According to HSE06 on r2SCAN geometries, an In atom (bonded to 5 O; 3.50 Å from the defect) at an O vacancy with one H 2.1 Å away (charge -1; as H on metal; the missing O was bonded to 1 In and 2 Ga; the metals nearest to the vacant site are Ga at 1.4 Å, In at 1.7 Å, Ga at 2.5 Å, Ga at 3.4 Å and Ga at 3.4 Å) in non-crystalline In-Ga oxide of metal composition In:Ga = 1:1 (remark: such values missed their lab check, which had only other elements; a learned potential made the glass; the structure isn't a minimum in HSE06; metals trap two of the electrons, and in HSE06 such forms are almost never as stable as charge +1) has a quadrupole coupling C_Q of ¹¹⁵In of 127 MHz. At the LAK on r2SCAN geometries level, an In atom (bonded to 6 O at 2.11 to 2.39 Å) in glassy In$_{2}$O$_{3}$ (defect-free, quenched sample 5) (remark: such values missed their lab check, which had only other elements; a learned potential made the glass) shows a quadrupole coupling C_Q of ¹¹⁵In of -111 MHz. At the r2SCAN level, an In atom (bonded to 5 O; 3.28 Å from the defect) at interstitial H (charge -1; as H on metal; nearest metals In at 1.8 Å, In at 2.2 Å, In at 2.8 Å, In at 3.0 Å and In at 3.3 Å) in amorphous In-Zn oxide (In:Zn = 5:1) (remark: such values missed their lab check, which had only other elements; a learned potential made the glass; the structure isn't a minimum in HSE06; usually not the lowest form at this charge) shows a quadrupole coupling C_Q of ¹¹⁵In of 212 MHz and a field-gradient asymmetry η of 0.35. According to r2SCAN, an In atom (with a share of the trapped electrons; neighbours O at 2.17, 2.20, 2.23 and 2.44 Å; nearest metal In at 2.83 Å; 1.68 Å from the defect) at an O vacancy (charge 0; the missing O was bonded to 2 In and 1 Ga; nearest metals In at 1.7 Å, In at 1.9 Å, Ga at 2.0 Å, In at 3.6 Å and In at 3.8 Å) in amorphous In-Ga oxide (In:Ga = 2:1) (remark: such values missed their lab check, which had only other elements; a learned potential made the glass) has a quadrupole coupling C_Q of ¹¹⁵In of -187 MHz and a field-gradient asymmetry η of 0.66.